Simulation summary

1. interstitial hydrogen in amorphous indium gallium zinc oxide (In:Ga:Zn = 2:3:1), sample #2, 174 atoms: HSE06 (relaxed in HSE06) + transition-state theory with r²SCAN prefactors (remark: a learned potential made the glass; the activation energy is too high, to judge by measurements) E$_{a}$(D) of the defect (q = +1, 100–400 °C) 1.54 eV, log10 of the diffusion prefactor in cm²/s (charge +1, 100 to 400 °C) -1.4
2. amorphous phase of InGaZnO$_{4}$ (3 K/ps quench), O atom (of those within 4 Å) whose 1s level changes most at an O vacancy (charge +2): HSE06 ΔSCF on r²SCAN geometries (remark: not checked against measurements; a learned potential made the glass; without the cell's charged background, about 0.2 eV higher per unit of positive charge; some sites aren't minima in HSE06; some sites include a lasting rearrangement of the glass) mean O 1s core-level binding-energy shift over the 3 sites bonded to 1 In, 1 Ga and 1 Zn (relative to the O mean in the defect-free film) -0.08 eV, mean O 1s core-level binding-energy shift over the 3 sites bonded to 1 In, 1 Ga and 2 Zn (relative to the O mean in the defect-free film) 0.45 eV
3. Os in P6$_{3}$/mmc, free-standing [10-10] NW (diameter 0.95 nm), 24-atom repeat unit, axial transport at 300 K: r²SCAN (remark: not checked against measurements; magnetic here, unlike the bulk, perhaps spuriously; functionals differ widely on its moments) G$_{ball}$ (ΔE$_{F}$ = -0.2 eV) 6.58 G₀, G$_{ball}$ (ΔE$_{F}$ = -0.1 eV) 6.09 G₀, G$_{ball}$ (ΔE$_{F}$ = +0.1 eV) 5.35 G₀, G$_{ball}$ (ΔE$_{F}$ = +0.2 eV) 6.00 G₀
4. initially clean β-Si$_{3}$N$_{4}$(10-10) with 1.5 N/nm² replaced by F (3 F per N), lateral cell area of 1.32 nm²: r²SCAN+rVV10 (remark: a rebuilt layer, which a real surface needn't reach; from a provisional projection) mean F-Si ICOHP for added fluorine bonded to 1 Si -9.03 eV, mean fluorine–silicon bond order (ICOBI) for added fluorine bound to 1 Si 0.68
5. SiHCl$_{2}$ on Si-terminated tetragonal MoSi$_{2}$(112) with 19.4 preadsorbed Mo atoms per nm², simulation cell of 1.24 nm² in the surface plane: RPBE//rev-vdW-DF2 (remark: the same calculation in rev-vdW-DF2 missed its lab check on clean surfaces; a pose with a barely broken bond is lower; an adsorbed state may be short-lived) ΔE$_{form}$ with HCl, SiH$_{4}$ and H$_{2}$ gases as the energy reference -3.17 eV
6. native copper oxide modeled as Cu$_{2}$O(100) with 5.6 bridging OH nm⁻², reaction CoCp2 → Co(C5H5)* + C5H5* (CoCp2 = bis(cyclopentadienyl)cobalt), lateral cell area 1.43 nm², under 10 Pa of gas: transition-state theory on HSE06-D3(BJ)//r²SCAN+rVV10 (remark: r2SCAN+rVV10 missed its lab check on sticking probabilities; a higher saddle may lie on the way; a lower path may exist; a spin crossing wasn't calculated; its electronic state is in doubt; the product can fall back, so it assumes a further step that takes 1 s; with estimated vibrations) log10 of the net turnover frequency in s⁻¹ at 150 °C, neglecting competing reactions -16.6, log10 of the net turnover frequency in s⁻¹ at 250 °C, neglecting competing reactions -16.1, log10 of the net turnover frequency in s⁻¹ at 350 °C, neglecting competing reactions -15.8, log10 of the net turnover frequency in s⁻¹ at 450 °C, neglecting competing reactions -15.5
7. 4H-SiC in P63mc, interstitial C next to interstitial H, 4H polytype, charge 0, spin 1/2, about Cs symmetry, nucleus: Si with 4 C at 1.81 to 1.89 Å, 2.59 Å from the atom with the most spin, mean of 2 alike: HSE06 (remark: the isotropic part lacks core polarization) smallest-magnitude principal value of the ²⁹Si hyperfine tensor -78.7 MHz, intermediate-magnitude principal value of the ²⁹Si hyperfine tensor -79.7 MHz, largest-magnitude principal value of the ²⁹Si hyperfine tensor -101 MHz
8. gaseous formic acid (HCOOH), O atom (bonded to C), in the isolated-molecule limit: HSE06 ΔSCF on r²SCAN+rVV10 geometries E$_{B}$(O 1s) (E$_{vac}$ = 0, calibrated to one experimental line) 538.87 eV, O 1s core-level shift with respect to O bound to 2 H atoms in gaseous H$_{2}$O -1.03 eV
9. 180° DW on (100) in tetragonal KNbO$_{3}$, biaxially strained by -2% in the plane perpendicular to the polarization: r²SCAN+rVV10 (remark: this method missed its lab check) domain-wall width, defined as 2ξ of the fitted tanh profile 2.0 Å
10. 4-layer MoSe$_{2}$ slab with the stacking sequence AbA/BcB/CaC/BcB, stacking listed bottom to top, anions in uppercase: HSE06 on r²SCAN+rVV10 geometries (remark: not checked against measurements) mean electrostatic potential at the atomic positions in layer 2 referenced to that in layer 1 (bottom layer counted first) -38.8 mV, mean electrostatic potential at the atomic positions in layer 3 referenced to that in layer 2 (bottom layer counted first) -46.3 mV, mean electrostatic potential at the atomic positions in layer 4 referenced to that in layer 3 (bottom layer counted first) 36.9 mV
11. clean ruthenium (0001) surface, reaction HfCl4 → HfCl3* + Cl* at a full inhibitor layer of butylphosphonic acid (bound by BuPO3H2 → PC4H10O3* + ½ H2; 5.7 per nm²), lateral cell area 1.57 nm², under 10 Pa of gas: transition-state theory on optB88-vdW//r²SCAN+rVV10 (remark: not checked against measurements; a higher saddle may lie on the way; an inhibitor lifts off the surface, over an unknown barrier; from a constrained structure, not a true saddle; includes a rearrangement of the surface; the inhibitors move aside, over an unknown barrier; the reference layer relaxed to a lower form; with estimated vibrations) log10 of the forward rate constant from the adsorbed state (s⁻¹) at 250 °C -10.7
12. H/Ge(001)-(2×1), H-covered everywhere but the reaction site, reaction GeH3* + H* → GeH2* + H2(g) (elimination from an adsorbed fragment; the group's H leaves with the other site's H) at neighbouring atoms of two dimers in one row (Ge-GeH3 and Ge-H), 2.56 nm² slab cell: r²SCAN+rVV10 (remark: not checked against measurements) reaction energy including product desorption 0.91 eV, ΔE$_{rxn}$ (adsorbed products, before desorption) 2.22 eV
13. Bi at the Σ9 (221)[1-10] symmetric tilt grain boundary in fcc Au, one solute atom per 0.77 nm²: r²SCAN (remark: only its sign was checked against measurements) ΔW$_{sep}$ per solute atom (Rice-Wang), solute at the most stable site of either fracture surface, negative for embrittlement -1.04 eV, change in work of separation per unit area (solute at its most stable site on either fracture surface) -0.22 J/m2
14. Si, B$_{Si}$-Na$_{i}$ complex, most favourable atomic arrangement for each defect charge: r²SCAN P$_{min}$ (q = 0), lowest principal value of the elastic dipole tensor P$_{ij}$ (P > 0 for expansion) -2.5 eV, second-largest principal component of the elastic dipole tensor for charge state 0 (positive if the defect expands the lattice) -0.4 eV, elastic dipole tensor, max. principal value (q = 0, > 0 for expansion) -0.4 eV
15. the gas-phase reaction SnBr4 → SnBr3 + Br: ωB97M-V//PBE0-D3(BJ) in PySCF bond-breaking enthalpy at 298 K 279.5 kJ/mol
16. reaction MoO(EtCp)* → MoO* + (EtCp)* on Mo(110): r²SCAN+rVV10//rev-vdW-DF2 (remark: the same calculation in rev-vdW-DF2 missed its lab check; the saddle has no imaginary mode on a rigid slab) activation energy from the adsorbed reactant 0.91 eV
17. SiH$_{3}$SiH$_{2}$SiH$_{2}$* → SiH$_{2}$SiH$_{2}$* + SiH$_{3}$* over Ni-terminated δ-Ni$_{2}$Si (100) (b < a < c): r²SCAN+rVV10//rev-vdW-DF2 (remark: the same calculation in rev-vdW-DF2 missed its lab check; an adsorbate has partly split; an earlier saddle may be higher) activation energy from the adsorbed reactant 0.11 eV
18. the gas-phase dissociative electron attachment e⁻ + Mo(C2H4)(CO)2 → Mo(C2H4)(CO)⁻ + CO: PBE0-D3(BJ)//ωB97X-D3(BJ) (remark: not checked against measurements; a ground state's spin is unsure) 0 K thermochemical threshold energy 1.44 eV
19. Al$_{0.25}$Ga$_{0.75}$N capped with Si$_{3}$N$_{4}$ on its polar surfaces, N atom (bonded to 3 Si at 1.69 to 1.76 Å; 1.6 Å into the amorphous Si3N4 from the interface at the N face (000-1) of Al0.25Ga0.75N) in a stack: HSE06 ΔSCF (remark: atoms' shifts narrowly missed their lab check; one small model of the interface; includes this model's interface dipole) N 1s binding energy shift relative to the average inside the Al$_{0.25}$Ga$_{0.75}$N layer 0.22 eV
20. EtCOOH adsorbed on bare Cu(111), coverage 1.14 per nm², intact: vdW-DF2 minimum O-Cu distance between adsorbate O and surface Cu 2.29 Å
21. amorphous In-Ga-Zn oxide (In:Ga:Zn = 3:1:2), O atom (bonded to 1 In, 1 Ga and 2 Zn; 3.10 Å from the defect) at interstitial H (charge -1; as H on metal; nearest metals Zn at 1.7 Å, In at 2.0 Å, Ga at 2.9 Å, Zn at 2.9 Å and Zn at 3.2 Å): HSE06 on r²SCAN geometries (remark: such values missed their lab check; a learned potential made the glass; usually not the lowest form at this charge) C_Q(¹⁷O) 3.53 MHz
22. Mo interstitial in a-Si$_{4}$O$_{5}$N$_{2}$, charge state 0, averaged over cells: DD-PBE0 on r²SCAN geometries (remark: not checked against measurements; a learned potential made the glass; a lower path may be missing) activation barrier for moving 10 Å from the ground-state site 3.64 eV
23. gaseous TiCl(NMe2), name: chloro(dimethylamido)titanium: CCSD(T)//ωB97X-D3(BJ) (remark: not checked against measurements) vertical IP 6.83 eV, first adiabatic ionization energy 6.66 eV
24. hydrogenated amorphous silicon carbonitride (a-SiCN:H, 39 at.% H, Si$_{36}$N$_{22}$C$_{28}$H$_{54}$ cell), reaction Si-CH3 + H2S → Si-SH + CH4 of one molecule with one Si-CH3 bond, one bond selected for low E$_{TS}$, r = 1.88 Å, θ(Si–C–X) = 106°/112°/116°, nearest neighbors of attacked Si: 1 N and 3 C, of leaving C: 3 H and 1 Si: rev-vdW-DF2 on r²SCAN+rVV10 geometries (remark: not checked against measurements; the glass is a bond-switching model) pre-reaction complex (PRC) formation energy from the free gas molecule and the empty glass host -0.38 eV